1. a-Al2O3 with 7.2 F/nm², reaction F* + MoOCl4 → Cl* + MoOFCl3, 1.11 nm² supercell: HSE06-D3(BJ)//r²SCAN+rVV10 (remark: not checked against measurements; one patch of a glass that a learned potential made; the slab has a lower form) reaction energy with the products still adsorbed, referenced to the separated reactants -0.51 eV, reaction energy between isolated reactants and isolated products 0.09 eV, E_des of the gaseous product 0.60 eV
2. CoH(PF3)4* + H* -> Co(PF3)4* + H2* step on the Si-terminated CoSi2(111) slab: rev-vdW-DF2 (remark: this method puts whole depositions too far uphill; the surface itself rearranges) ΔE_rxn (species adsorbed separately) 0.91 eV
3. amorphous HfO2 surface bearing 6.7 OH groups per nm², reaction O-[C6H11]* + MoCl5 → O-MoCl4* + [C6H11]Cl at a full inhibitor layer of 3-hexyne (bound by hexyne + H* → C6H11*; 2.5 per nm²), 1.19 nm² supercell: optB88-vdW//r²SCAN+rVV10 (remark: not checked against measurements; one patch of a glass that a learned potential made; the separated products may be too high) reaction energy between isolated reactants and isolated products -0.38 eV
4. Si(111) surface with each topmost Si atom bonded to one H atom, etch step (*Si)Si(OH)3 + H2O(g) → *SiH + Si(OH)4(g) (H2O breaking the last Si-Si back bond; once the site has reacted with 2 H2O), 1.15 nm² surface cell: RPBE//r²SCAN+rVV10 (remark: not checked against measurements; may include the relief of strain in an etched pit) ΔE_rxn with reactants and products at infinite separation -1.84 eV, reaction energy from separated reactants to adsorbed products -1.58 eV, desorption energy E_des of the volatile product -0.26 eV
5. Al(111) with 5.4 Cl per nm² on its terrace, etch step *AlCl + *Cl → AlCl2(g) (the Al is an adatom, and takes Cl from the terrace), 1.10 nm² cell: r²SCAN+rVV10 (remark: not checked against measurements; another form of the site takes a further ligand with no barrier; the open-shell product is less sure) overall reaction energy to the desorbed products 1.72 eV
6. dissociation of adsorbed CH3CH2CH2C into adsorbed CH3CH2CHC and H on Rh(111): RPBE//rev-vdW-DF2 (remark: not checked against measurements) ΔE_rxn (species adsorbed separately) 0.22 eV
7. otherwise H-covered 4H-SiC(11-20), reaction NH2* → NH* + H* (decomposition of an adsorbed fragment; the group's H moves to a surface C atom that is bonded to its site) at two bonded surface atoms (Si-NH2 and bare C), 1.07 nm² cell: ωB97M-V//r²SCAN+rVV10 (remark: not checked against measurements) reaction energy, E(products) − E(reactants) 0.37 eV
8. clean Cu(111) surface, reaction HfCp(NMe2)3 → C11H22HfN3* + H* (by C-H scission; HfCp(NMe2)3 = (cyclopentadienyl)tris(dimethylamido)hafnium) at a full inhibitor layer of trichloro(propyl)silane (bound by Si(nPr)Cl3 → SiC3H7Cl2* + Cl*; 2.0 per nm²), 1.48 nm² supercell: optB88-vdW//r²SCAN+rVV10 (remark: not checked against measurements; a product has no bond to the surface, and might desorb; the inhibitors move aside, over an unknown barrier) reaction energy with the products still adsorbed, referenced to the separated reactants -0.74 eV
9. SiO2 glass with six Si atoms per OH group (represented by Si36O75H6), reaction Si-O + H2 → Si-H + H-O of one molecule with one Si-O bond, search over bonds of this kind, lowest result: r²SCAN on r²SCAN+rVV10 geometries (remark: the same calculation in r2SCAN+rVV10 missed its lab check on reaction energies; the glass is a bond-switching model) net reaction energy E_rxn (reference: molecule in vacuum and empty glass matrix, negative values favorable) 0.67 eV
10. Ge(001)-2×1, otherwise covered with H, at +1.5% in-plane strain, reaction Cl* + H* → HCl(g) (recombinative desorption; both atoms leave one Ge atom) with both atoms from the first of two neighbouring top atoms that aren't dimerised (GeH-Cl and GeH-H), 2.64 nm² surface cell: ωB97M-V//r²SCAN+rVV10 (remark: not checked against measurements) reaction energy ΔEr to the isolated products 1.66 eV, ΔE_rxn (adsorbed products, before desorption) 1.46 eV, desorption energy of the gas-phase product 0.20 eV
11. Ru(0001) with 1.0 Br per nm² on its terrace, etch step *Ru + *Br → RuBr(g) (the Ru is an adatom, and takes Br from the terrace), 1.01 nm² cell: r²SCAN+rVV10 (remark: not checked against measurements; the open-shell product is less sure) overall reaction energy to the desorbed products 5.77 eV, desorption energy of the gas-phase product from its most stable adsorbed configuration found 5.51 eV
12. hydroxylated monoclinic ZrO2(-111) facet bearing 4.5 bridging OH groups per square nanometer, reaction O-H* + HfCp2Cl2 → O-Hf(C5H5)Cl2* + CpH (HfCp2Cl2 = dichlorobis(cyclopentadienyl)hafnium), 1.33 nm² supercell: ωB97M-V//r²SCAN+rVV10 (remark: not checked against measurements; other bonds change too) reaction energy between isolated reactants and isolated products -1.76 eV
13. otherwise clean Si(001)-2×1, with one Ge atom in the nearest like top site that isn't bonded to the site, reaction SiH2Cl* → SiH2* + Cl* (decomposition of an adsorbed fragment; the group's Cl moves to a surface Si atom that is three or more bonds from its site, and its Si atom bonds to a surface Si atom that is two bonds from its site) at the two atoms of one dimer (Si-SiH2Cl and Si-Cl), 2.36 nm² cell: rev-vdW-DF2//r²SCAN+rVV10 (remark: not checked against measurements) E_rxn to the product, at the best site located -0.82 eV
14. WOCl4(a) + SiH3(a) → WOCl3(a) + SiH3Cl(a) on a W(110) surface: r²SCAN+rVV10//rev-vdW-DF2 (remark: this method puts whole depositions too far uphill) ΔE_rxn (species adsorbed separately) -0.42 eV
15. the reaction Al(N(CH3)2)(CH3)* → Al(CH3)* + N(CH3)2* on Al-terminated γ-TiAl(110): r²SCAN+rVV10//rev-vdW-DF2 (remark: this method puts whole depositions too far uphill; the slab's lower magnetic state isn't used) ΔE_rxn (species adsorbed separately) 0.23 eV
16. reaction Al(EtCp)I2* → Al(EtCp)I* + I* on Al/Ir-terminated IrAl(110): RPBE//rev-vdW-DF2 (remark: this method puts whole depositions too far uphill) ΔE_rxn (species adsorbed separately) -0.33 eV